formula, case, functional, remark, result
"gallium zinc oxide (amorphous, 2 Ga per 1 Zn)", "Ga atom (bonded to 4 O; 3.79 Å from the defect) at an O vacancy (charge 0; the missing O was bonded to 2 Ga and 1 Zn; nearest metals Ga at 1.7 Å, Zn at 1.7 Å, Ga at 2.4 Å, Ga at 3.2 Å and Ga at 3.5 Å)", LAK on r2SCAN geometries, such values missed their lab check; a learned potential made the glass, quadrupole coupling C_Q of ⁷¹Ga -11.1 MHz
amorphous In-Ga-Zn oxide (In:Ga:Zn = 2:3:1), "Ga atom (bonded to 4 O at 1.80 to 1.91 Å), defect-free, quenched sample 8", HSE06 on r2SCAN geometries, "such values missed their lab check; a learned potential made the glass; the sign means little, as η is near 1", quadrupole coupling C_Q of ⁷¹Ga -16.4 MHz
"indium gallium oxide (amorphous, 1 In per 2 Ga)", "Ga atom (bonded to 4 O at 1.87 to 1.92 Å), quenched sample no. 3, free of defects", DFT (r2SCAN), such values missed their lab check; a learned potential made the glass, quadrupole coupling C_Q of ⁷¹Ga -12.8 MHz; field-gradient asymmetry η 0.83
"indium gallium oxide (amorphous, 1 In per 5 Ga)", "Ga atom (bonded to 5 O; 2.76 Å from the defect) at an O vacancy (charge 0; the missing O was bonded to 3 Ga; nearest metals Ga at 1.4 Å, Ga at 1.6 Å, Ga at 2.8 Å, Ga at 3.2 Å and Ga at 3.4 Å)", LAK on r2SCAN geometries, such values missed their lab check; a learned potential made the glass, quadrupole coupling C_Q of ⁷¹Ga 20.4 MHz
"gallium zinc oxide (amorphous, 5 Ga per 1 Zn)", "Ga atom (bonded to 5 O; 3.63 Å from the defect) at an O vacancy holding one H (charge -1; as H on metal; the missing O was bonded to 2 Ga and 1 Zn; nearest metals Ga at 1.4 Å, Ga at 1.8 Å, Zn at 2.8 Å, Ga at 3.2 Å and Ga at 3.3 Å)", DFT (r2SCAN), such values missed their lab check; a learned potential made the glass; metals trap two of the electrons, quadrupole coupling C_Q of ⁷¹Ga 14.0 MHz; field-gradient asymmetry η 0.73
non-crystalline In–Ga–Zn oxide with [In]:[Ga]:[Zn] = 1:4:1, "Ga atom (with a share of the trapped electrons; neighbours O at 1.88, 1.89 and 1.97 Å; nearest metal Zn at 2.33 Å; 3.94 Å from the defect) at interstitial H (charge -1; as a hydroxyl; nearest metals Zn at 2.4 Å, Ga at 2.5 Å, Zn at 2.6 Å, Ga at 2.6 Å and In at 3.1 Å)", HSE06 on r2SCAN geometries, "such values missed their lab check; a learned potential made the glass; metals trap two of the electrons, and in HSE06 such forms are almost never as stable as charge +1; includes a lasting rearrangement of the glass", quadrupole coupling C_Q of ⁷¹Ga -30.7 MHz; field-gradient asymmetry η 0.38
"gallium zinc oxide (amorphous, 1 Ga per 1 Zn)", "Ga atom (with a share of the trapped electrons; neighbours O at 1.89, 1.93 and 1.98 Å; nearest metal Ga at 2.54 Å; 1.55 Å from the defect) at an O vacancy (charge 0; the missing O was bonded to 2 Ga and 1 Zn; nearest metals Ga at 1.5 Å, Ga at 1.7 Å, Zn at 2.5 Å, Ga at 3.5 Å and Ga at 3.8 Å)", LAK on r2SCAN geometries, such values missed their lab check; a learned potential made the glass, quadrupole coupling C_Q of ⁷¹Ga 26.9 MHz; field-gradient asymmetry η 0.79
amorphous form of Ga2O3, "Ga atom (bonded to 4 O; 3.59 Å from the defect) at an O vacancy with one H 2.5 Å away (charge -1; as H on metal; the missing O was bonded to 3 Ga; the metals nearest to the vacant site are Ga at 1.1 Å, Ga at 1.6 Å, Ga at 2.5 Å, Ga at 3.1 Å and Ga at 3.4 Å)", DFT (r2SCAN), such values missed their lab check; a learned potential made the glass; metals trap two of the electrons, quadrupole coupling C_Q of ⁷¹Ga 16.6 MHz; field-gradient asymmetry η 0.45
amorphous InGaZnO4 (cooled at 3 K/ps), "Ga atom (bonded to 5 O; 2.60 Å from the defect) at interstitial H (charge +1; as a hydroxyl; nearest metals Ga at 2.3 Å, Ga at 2.6 Å, In at 2.8 Å, Zn at 2.9 Å and In at 3.0 Å)", HSE06 on r2SCAN geometries, "such values missed their lab check; a learned potential made the glass; includes a lasting rearrangement of the glass; the sign means little, as η is near 1", quadrupole coupling C_Q of ⁷¹Ga 6.0 MHz
"gallium zinc oxide (amorphous, 1 Ga per 2 Zn)", "Ga atom (bonded to 4 O; 3.77 Å from the defect) at interstitial H (charge +1; as a hydroxyl; nearest metals Zn at 2.4 Å, Zn at 2.5 Å, Zn at 2.6 Å, Zn at 3.2 Å and Zn at 3.2 Å)", DFT (r2SCAN), such values missed their lab check; a learned potential made the glass, quadrupole coupling C_Q of ⁷¹Ga -12.6 MHz; field-gradient asymmetry η 0.78